Mg2PtSn2 (C2/m) by DFT-r2SCAN → bulk modulus 58 GPa